DFT results

Compound & Symmetry & Case & Method & Remark & Result \\
\hline
In2 Pd3 S2 & R$\bar{3}$m, rhombohedral & neutral sulfur vacancy, 28-atom supercell & HSE06 & - & density of states within about 0.4 eV of the Fermi level 0.333 states/eV per atom \\
InGaS2 & I4/mcm & - & HSE06 & - & density of states within about 0.4 eV of the Fermi level 0.074 states/eV per atom \\
ordered MnGa$_{0.25}$Al$_{0.75}$ & Pmmm, orthorhombic & - & r2SCAN & - & density of states within about 0.4 eV of the Fermi level 0.495 states/eV per atom; spin polarisation near the Fermi level -38.59 %; largest spin moment on one atom 2.980 μB \\
Ag1 Cu1 Hf1 P2 & Cm, monoclinic & - & r2SCAN & - & density of states within about 0.4 eV of the Fermi level 0.113 states/eV per atom; energy of mixing from Cu2HfP2 and Ag2HfP2 in the P-3m1 structure 32.58 meV/atom \\
Mo2 Nb1 S8 Ta1 & Pmm2, orthorhombic & neutral tantalum-on-molybdenum antisite defect (site 2 of 2), 24-atom supercell & rVV10 & - & density of states within about 0.4 eV of the Fermi level 0.511 states/eV per atom \\
La2Rh3PdSn2 & P3m1 & - & PBEsol & - & density of states within about 0.4 eV of the Fermi level 0.594 states/eV per atom \\
C6 Cr1 Nb2 Ta3 & P3m1, trigonal & - & optPBE-vdW & - & density of states within about 0.4 eV of the Fermi level 0.399 states/eV per atom; spin polarisation near the Fermi level 12.03 %; largest spin moment on one atom 1.984 μB \\
In2 Se1 & C2/m, monoclinic & - & r2SCAN & - & density of states within about 0.4 eV of the Fermi level 0.173 states/eV per atom \\
Cu3 Ni1 Te4 & P$\bar{4}$3m, cubic & - & AM05 & - & density of states within about 0.4 eV of the Fermi level 0.720 states/eV per atom \\
Nb3 S4 & P6$_{3}$/m, hexagonal & - & optB88-vdW & - & density of states within about 0.4 eV of the Fermi level 0.448 states/eV per atom \\
Mo1 Se8 Ti2 W1 & Imm2, orthorhombic & antimony incorporated on the selenium sublattice (site 3 of 4), 1 in every 16 substituted & rVV10 & - & density of states within about 0.4 eV of the Fermi level 0.396 states/eV per atom \\
SrAuP & Immm & Sb substituting for P, 1 in 8 & PBEsol & doubtful & density of states within about 0.4 eV of the Fermi level 0.147 states/eV per atom \\